Simulation summary

adsorbate-free W (110) facet, surface W atom (bonded to 10 W, and to 2 C and Hf of the adsorbate; 0.3 Å above the adsorbate-free surface's top heavy atom) beside intact adsorbed HfCp(NMe2)3, θ = 0.88 nm⁻² | RPBE ΔSCF on r²SCAN+rVV10 geometries (remark: its lab check passed, but had no case like this; partly dissociated, with a bond stretched by over 18%) | W 4f7/2 core-level binding energy (CLBE, Fermi-level reference, aligned to one measured peak) 31.58 eV | W 4f7/2 relative binding energy (substrate line set to zero) 0.19 eV